Simulation summary

[r2SCAN+U] monoclinic FeZnF5 (P2_1/c, No. 14): distance to the next valence band of its spin = 0.02 eV